First-principles data

AlCu2BS4 (#82) / HISS / calculated band gap: 3.49 eV
ZnCdBe2Se4 (#156) / GAM / C13: 26.97 GPa / C33: 121.0 GPa / C44: 22.37 GPa / Hill-averaged Poisson ratio: 0.281 / polycrystalline longitudinal sound velocity: 4.310 km/s / isotropic aggregate V_S: 2.379 km/s